Compound, Space group, Case, Functional, Remark, Result
sapphire (Al2O3), -, "Mo substitutional on Al, total spin moment of 1 μB in the +2 charge state and 2 μB in the +1 charge state", DD-r2SCAN + one-dimensional multiphonon theory with HSE06 coupling, "from an extrapolated curve; depends on where the coupling is taken; such values missed their lab check badly, and real capture can be far faster", "σp (direct multiphonon, 300 K, q = +1) 1.4e-23 cm²"
C, "Fd-3m, No. 227", "complex of an As substitutional and a C self-interstitial, charge +2, spin 1/2, about Cs symmetry, nucleus: C with 4 C at 1.48 to 1.58 Å, 2.2 Å from the atom with the most spin, mean of 2 alike", HSE, -, principal ¹³C hyperfine coupling constant of smallest magnitude 22.6 MHz; middle principal component of the carbon-13 HFC tensor (ordered by magnitude) 23.3 MHz; ¹³C hyperfine principal value Azz (largest in magnitude) 30.8 MHz; core polarisation term of the ¹³C isotropic HFCC -1.49 MHz
SiH3CH3* → SiH2CH3* + H* on the Ni/Si-terminated NiSi(010) surface (lattice parameters b < a < c), -, -, harmonic transition-state theory on r2SCAN+rVV10//rev-vdW-DF2, "the same calculation in rev-vdW-DF2 missed its lab check on barriers; the barrier may be too low, as DFT didn't follow the whole path", log₁₀ of the forward rate constant kf (s⁻¹) at 200 °C 11.6; log₁₀ of the forward rate constant kf (s⁻¹) at 300 °C 11.9; log₁₀ of the forward rate constant kf (s⁻¹) at 400 °C 12.1; common logarithm of the reaction probability per molecule striking the surface from the gas at 300 °C 0.0
a shorted capacitor of polar (Pca21) HfO2 (001) between NiO2-ended LaNiO3(001) electrodes, -, "8 cation planes thick, cubic perovskite LaNiO3 strained to fit the film, abrupt single-domain model, polarization counted from cubic fluorite", PBEsol on r2SCAN+rVV10 geometries, "the same calculation in r2SCAN+rVV10 missed its lab check; the electrode is strained by up to 6.6%; an electrode reconstructed; sensitive to spin; a band edge is near the Fermi level in r2SCAN+rVV10, so carriers may spill into the film; includes any change in the interface's bonding", change in the interfacial barrier EC − EF on ferroelectric switching (P away from minus toward the electrode) 0.03 eV
the gas-phase reaction ZnEt2(NCMe) → ZnEt2 + MeCN, -, NCMe: acetonitrile, ωB97M-V//PBE0-D3(BJ), not checked against measurements; a ligand is only loosely held, ΔGr at 298 K and 1 bar -16 kJ/mol
amorphous In-Zn-O with In:Zn = 2:1, -, "O atom (bonded to 2 In and 2 Zn at 1.90 to 2.25 Å), defect-free quenched configuration #7", r²SCAN, such values missed their lab check; a learned potential made the glass, ¹⁷O NMR quadrupolar coupling parameter C_Q 1.75 MHz; quadrupolar asymmetry 0.23
"In-Ga-Zn oxide (amorphous, 1:2:1 metal atomic ratio)", -, "Ga atom (bonded to 4 O; to 5 O without the defect; 3.63 Å from the defect) at an O vacancy with one H 3.3 Å away (charge -1; as H on metal; the missing O was bonded to 2 Ga and 1 Zn; the metals nearest to the vacant site are In at 1.5 Å, Ga at 1.8 Å, Zn at 2.1 Å, In at 3.2 Å and Ga at 3.3 Å)", r²SCAN, "not checked against measurements; a learned potential made the glass; metals trap two of the electrons, and in HSE06 such forms are almost never as stable as charge +1; without the cell's charged background, about 0.2 eV higher per unit of positive charge; with the core hole its sign may differ", "initial-state ΔBE(Ga 1s) vs. the Ga mean in the defect-free film -0.06 eV; ΔEB(Ga 1s, initial state) with respect to the same site in the defect-free cell -0.09 eV"
h-BN, -, "complex of a C substitutional on B and a Mg substitutional on B, at the measured lattice, charge -1, spin 1/2, about C1 symmetry, nucleus: B with 3 N at 1.43 to 1.44 Å, 2.47 Å from the atom with the most spin", r2SCAN on HSE06 geometries, this charge is never the stable one, nuclear quadrupole coupling constant of ¹¹B 3.58 MHz; site spin magnetisation (Voronoi-cell integration) 0.026 electrons